At the rev-vdW-DF2 level, GaB3N3P (Imm2, no. 44) shows an a of 2.516 angstrom, a lattice parameter b of 9.517 angstrom, a cell parameter along the c axis of 10.13 angstrom, a density of 2.397 g/cm³ and a mean nearest-neighbour (NN) spacing of 1.544 angstrom. According to MS2, ZrTa3C4 (Pm-3m, no. 221) (in the Ta3MoC4 lattice) has a density of states within about 0.2 eV of the Fermi energy of 0.265 states/eV per atom.